{"formula": "AsSbSeTe2", "case": "ultrathin sheet", "xc": "HSE06", "computed electronic band gap [eV]": 0.92}